Calculated properties

Formula & Symmetry & System & Theory & Remark & Result & experiment \\
\hline
BaSrHfTiO6 & P4/nmm & -1.5% biaxial strain in the (001) plane & r2SCAN meta-GGA & doubtful & directional harmonic mean hole mass ⟨1/mh*⟩⁻¹ 1.392 m_e & - \\
rhenium gold chloride ReAu₂Cl₆ & #148 & - & rVV10 & not the ground state; doubtful: the gap is so narrow that the bands may be inverted & directional harmonic mean hole mass ⟨1/mh*⟩⁻¹ 1.674 m_e & - \\
Al₈P₅As₃ & #6 & - & DFT (PBEsol) & - & directional harmonic mean hole mass ⟨1/mh*⟩⁻¹ 0.347 m_e & - \\
aluminum chloride AlCl₃ & #12 & at 1 GPa & r2SCAN meta-GGA & - & directional harmonic mean hole mass ⟨1/mh*⟩⁻¹ 1.438 m_e & - \\
InAlBN₃ & #156 & - & r2SCAN meta-GGA & doubtful & directional harmonic mean hole mass ⟨1/mh*⟩⁻¹ 0.592 m_e & - \\
BSbO₄ & #82 & - & DFT (PBEsol) & doubtful & directional harmonic mean hole mass ⟨1/mh*⟩⁻¹ 3.204 m_e & - \\
zinc oxide ZnO & - & - & TPSS & - & directional harmonic mean hole mass ⟨1/mh*⟩⁻¹ 0.419 m_e & hole mass = 0.59 m_e (wurtzite, single value) \\
GaAl3N4 & Pm & +2.4% shear strain between [100] and [010] & DFT (PBEsol) & - & directional harmonic mean hole mass ⟨1/mh*⟩⁻¹ 0.752 m_e; strain energy 1.991 meV/atom; shear stress σs 2.486 GPa & - \\
BiSBr & - & free-standing 2D crystal, -0.75% biaxial strain in its plane & DFT (PBEsol) & doubtful: the k-points may have missed a band edge, or a crossing of bands & directional harmonic mean hole mass ⟨1/mh*⟩⁻¹ 0.786 m_e & - \\
MgGeSb₂ & #33 & +1% biaxial strain in the (001) plane & DFT (PBE) & - & directional harmonic mean hole mass ⟨1/mh*⟩⁻¹ 0.094 m_e & - \\
CsSbP₂O₈ & #147 & -0.8% uniaxial strain along [0001] & DFT (PBEsol) & - & directional harmonic mean hole mass ⟨1/mh*⟩⁻¹ 2.276 m_e; strain energy 0.199 meV/atom; uniaxial stress (tension positive) -0.260 GPa & - \\
Tl₂AlGaSe₂Te₂ & - & free-standing 2D crystal & SCAN & - & directional harmonic mean hole mass ⟨1/mh*⟩⁻¹ 0.255 m_e & - \\
willemite-II Si₃N₄ & - & +1.5% uniaxial strain along [111] & GFN1-xTB (tight binding) & doubtful & directional harmonic mean hole mass ⟨1/mh*⟩⁻¹ 2.392 m_e & - \\
potassium scandium hafnium oxide KScHf₂O₆ & #38 & - & DFT (PBE) & - & directional harmonic mean hole mass ⟨1/mh*⟩⁻¹ 1.820 m_e & - \\
YAl2GaN4 & I4/mmm & - & DFT (PBE) & - & directional harmonic mean hole mass ⟨1/mh*⟩⁻¹ 0.412 m_e & - \\
strontium hafnium zirconium oxide Sr₂HfZrO₆ & #83 & - & DFT (PBEsol) & - & directional harmonic mean hole mass ⟨1/mh*⟩⁻¹ 1.218 m_e & - \\
PbSbAsO₆ & #163 & -1.2% biaxial strain in the (0001) plane & DFT (PBEsol) & - & directional harmonic mean hole mass ⟨1/mh*⟩⁻¹ 0.629 m_e; strain energy 3.879 meV/atom; mean in-plane stress (negative in compression) -3.645 GPa & - \\
4H-SiC & #186 & +1.6% biaxial strain in the (11-20) plane & DFT (PBEsol) & - & directional harmonic mean hole mass ⟨1/mh*⟩⁻¹ 0.661 m_e; strain energy 8.190 meV/atom; mean in-plane stress (negative in compression) 8.430 GPa & unstrained SiC (4H, P63mc): hole mass = 1 m_e (300 K) \\
zinc aluminum tin oxide Zn₃Al₂SnO₈ & #8 & on the lattice of Cd3Al2SnO8 & r2SCAN+D3(BJ) & doubtful & directional harmonic mean hole mass ⟨1/mh*⟩⁻¹ 2.522 m_e & - \\
cadmium scandium oxide Cd₃Sc₂O₆ & #160 & - & DFT (PBEsol) & - & directional harmonic mean hole mass ⟨1/mh*⟩⁻¹ 0.789 m_e & - \\
lanthanum yttrium lutetium oxide LaYLu₂O₆ & #6 & -1% uniaxial strain along [100] & r2SCAN meta-GGA & doubtful & directional harmonic mean hole mass ⟨1/mh*⟩⁻¹ 1.207 m_e & - \\
beta-NaS & P63/mmc & - & optB88-vdW & - & directional harmonic mean hole mass ⟨1/mh*⟩⁻¹ 0.949 m_e & - \\
Mo2SeS3 & - & sheet, +1.2% uniaxial strain along a shortest lattice vector & DFT (PBE) & doubtful & directional harmonic mean hole mass ⟨1/mh*⟩⁻¹ 3.087 m_e & - \\
Mo₄Se₇Te & #6 & +4.5% biaxial strain in the (001) plane & DFT-LDA & doubtful: the gap is so narrow that the bands may be inverted & directional harmonic mean hole mass ⟨1/mh*⟩⁻¹ 0.732 m_e & - \\